With r²SCAN+rVV10, we obtain for GaN (wurtzite), Li content 8.33% and Ti content 16.7% of cation sites (no applied stress, one SQS realization with cell contents Ga<sub>36</sub>Ti<sub>8</sub>Li<sub>4</sub>N<sub>48</sub>) an average Born effective charge of N perpendicular to the c axis of -2.72 e and an average cc component of the Born effective charge tensor of N of -2.87 e.